{"compound": "initially bare amorphous InGaZnO4, after adsorbing 7.7 HF per nm²", "system": "1.16 nm² cell", "method": "HSE06//r²SCAN+rVV10", "remark": "a rebuilt layer, which a real surface needn't reach; one patch of a glass that a learned potential made", "E_VBM − E_vac for the upper half of the slab [eV]": -8.00, "lowest empty level of the top half of the slab, measured from vacuum [eV]": -3.73}
{"compound": "non-crystalline In₂O₃", "system": "O atom (bonded to 4 In at 2.05 to 2.24 Å), non-defective cell, melt-quench realization 2", "method": "HSE06 on r²SCAN geometries", "remark": "such values missed their lab check; a learned potential made the glass", "¹⁷O QCC (C_Q) [MHz]": -2.09}
{"compound": "clean Ge(001)-2×1", "system": "neutral As atom on Ge's site, 1.28 nm² cell", "method": "rev-vdW-DF2//r²SCAN+rVV10", "remark": "r2SCAN+rVV10 missed its lab check", "layer-9-to-layer-6 segregation energy, negative values favour segregation [eV]": -0.13}
{"compound": "clean W(110)", "system": "reaction AlEt3 → C6H14Al* + H* (by C-H scission; AlEt3 = triethylaluminium), slab cell with a surface area of 1.13 nm²", "method": "rev-vdW-DF2//r²SCAN+rVV10", "remark": "r2SCAN+rVV10 missed its lab check on barriers; a lower path may exist", "transition-state energy relative to the separated reactants [eV]": -1.91}
{"compound": "O vacancy near the nitrided SiO₂/4H-SiC interface (polar faces)", "system": "0.6 Å into the amorphous SiO2 from interface 2, the C face, (000-1), of 4H-SiC against nitrided SiO2, at a site bonded to 1 C + 1 Si", "method": "HSE06", "remark": "one site in one model; one charge is only metastable; this method missed its lab check", "Fermi level above the 4H-SiC VBM at which charge states 0 and -1 have equal formation energy [eV]": 5.18, "EC − E(0/-1) for 4H-SiC [eV]": -2.05, "(0/-1) charge transition level above the VBM of amorphous SiO₂ [eV]": 7.45, "thermodynamic transition level (0/-1), energy below the conduction band minimum of amorphous SiO₂ [eV]": 0.02, "Fermi level above the 4H-SiC VBM at which charge states 0 and -2 have equal formation energy [eV]": 4.41, "EC − E(0/-2) for 4H-SiC [eV]": -1.28}
{"compound": "In-Ga-O in the amorphous phase (In:Ga at. ratio 1:1)", "system": "O atom (neighbours Ga at 1.86 Å (which has 4 O), In at 2.11 Å (5 O), In at 2.17 Å (5 O)), quenched structure 2, no defects, broadening of 1 eV, energy axis shifted so the ZnO peak matches experiment", "method": "LAK with a full core hole on r²SCAN geometries", "remark": "not checked against measurements; a learned potential made the glass", "O K-edge XANES peak height (absolute cross section, peak 1 of 3) [Mb]": 1.04, "X-ray absorption cross-section σ at the 2nd of 3 O K-edge peaks [Mb]": 0.87, "absolute height of the 3rd of 3 oxygen K-edge absorption peaks [Mb]": 0.37}
{"compound": "reaction Al(dmap)I* → Al(dmap)* + I* on Al/Ni-terminated NiAl(110)", "system": "dmap: 1-dimethylamino-2-propoxide", "method": "rev-vdW-DF2", "remark": "this method missed its lab check", "transition-state energy relative to the adsorbed reactant [eV]": 0.36}
{"compound": "a-SiO₂ slab with 4.1 surface OH per nm²", "system": "reaction O-[C4H12NSi]* + MoOF4 → O-MoOF3* + [C4H12NSi]F at a full inhibitor layer of bis(dimethylamino)dimethylsilane (bound by SiMe2(NMe2)2 + H* → SiC4H12N* + C2H7N; 2.1 per nm²), slab cell with a surface area of 1.45 nm²", "method": "r²SCAN+rVV10", "remark": "not checked against measurements; one patch of a glass that a learned potential made; the slab has a lower form", "transition-state energy relative to the separated reactants [eV]": 0.90, "energy barrier with respect to the adsorbed state [eV]": 2.00, "reaction energy from the separated reactants to the adsorbed products [eV]": -0.08, "ΔEr for non-interacting reactants going to non-interacting products [eV]": 0.01}
{"compound": "In-Ga-O in the amorphous phase (In:Ga at. ratio 2:1)", "system": "Ga atom (bonded to 5 O; 3.31 Å from the defect) at an O vacancy (charge 0; the missing O was bonded to 3 In and 1 Ga; nearest metals In at 1.7 Å, In at 2.0 Å, Ga at 2.2 Å, In at 2.7 Å and Ga at 3.3 Å)", "method": "r2SCAN", "remark": "such values missed their lab check; a learned potential made the glass; includes a lasting rearrangement of the glass; the sign means little, as η is near 1", "⁷¹Ga quadrupolar coupling constant C_Q [MHz]": 15.3, "asymmetry ηQ of the quadrupole coupling tensor": 0.92}
{"compound": "gas-phase dissociative ionization e⁻ + AlF3(py) → AlF2(py) + F⁺ + 2 e⁻", "system": "py: pyridine", "method": "ωB97M-V//ωB97X-D3(BJ)", "remark": "not checked against measurements", "thermodynamic threshold (T = 0 K) [eV]": 24.65}
{"compound": "gas-phase reaction Ru(cyclo[CHCHCHCHN])(EtCp) + Si(NH2)4 → Ru(NHSi(NH2)3)(EtCp) + cyclo[CHCHCHCHNH]", "system": "second reactant: a molecular model of an amino group; surface modeled: silicon nitride", "method": "r²SCAN-D4//ωB97X-D3(BJ)", "remark": "not checked against measurements; the saddle lies below the separated products; another of the model's groups binds in the highest saddle, which may lie too low", "activation enthalpy ΔH‡ at 298 K for the singlet pathway from isolated reactants [kJ mol⁻¹]": 81.4}
{"compound": "organosilicate glass (SiCOH) with 25% of its bridges as Si-CH₂-Si (Si₃₂C₁₆O₄₈H₃₂ model)", "system": "reaction Si-C + HF → Si-F + H-C of one molecule with one Si-C bond, one representative site, d(Si–C) = 1.86 Å, attacked Si bound to 2 O + 2 C, leaving C to 2 H + 2 Si, ∠Si–C–X = 107°, 110°, 115°", "method": "r²SCAN+rVV10", "remark": "this method missed its lab check on reaction energies; the glass is a bond-switching model", "Gibbs energy of reaction ΔrG (25 °C, all partial pressures 1 bar) [eV]": -0.07, "Gibbs energy of reaction ΔrG (400 °C, all partial pressures 1 bar) [eV]": 0.49, "Gibbs energy of reaction ΔrG (900 °C, all partial pressures 1 bar) [eV]": 1.22}
{"compound": "GaSb", "space_group": "F-43m", "system": "Sb on Ga's site at the intrinsic stacking fault on (111), charge 0", "method": "r2SCAN", "Bader charge of Sb at the site nearest the fault plane [e]": 0.18, "distance between antimony and its closest atom, for Sb on the site nearest the fault plane [Å]": 2.947, "Bader charge of Sb far from the fault [e]": 0.18, "distance between Sb and its closest neighboring atom, far from the fault [Å]": 2.934, "relaxation volume Ω_rel in the bulk-like region distant from the fault [Å^3]": 23.7}
{"compound": "interstitial H near the interface of amorphous Al2O3 on amorphous InGaZnO4", "system": "0.4 Å into the amorphous InGaZnO4 from interface 2, bonded to 1 O at charge +1, bonded to 1 In at charge -1", "method": "HISS", "remark": "one site in one model; one charge is only metastable; the glass itself may hold the carrier; its depth differs with its charge; the same calculation in HSE06 missed its lab check", "(+1/-1) charge transition level above the VBM of amorphous InGaZnO₄ [eV]": 4.12}
{"compound": "perovskite SrZrO3", "system": "stress-free, space group Pnma, pseudocubic axes a ≤ b ≤ c", "method": "LDA", "remark": "the same calculation in r2SCAN+rVV10 missed its lab check", "frequency of the a-polarised soft phonon [cm^-1]": 115, "soft-mode wavenumber along b [cm^-1]": 153, "soft TO mode frequency for E ∥ c [cm^-1]": 153, "fraction of the a-axis ionic permittivity due to the soft mode": 0.28, "ratio of the soft-mode dielectric strength to the ionic permittivity along b": 0.13, "soft-mode fraction of the ionic dielectric constant along c": 0.13}
{"compound": "gas-phase dissociative electron attachment e⁻ + GeH3(NHMe) → GeH3⁻ + NHMe", "method": "CCSD(T)//ωB97X-D3(BJ)", "remark": "not checked against measurements", "thermodynamic threshold (T = 0 K) [eV]": 1.70}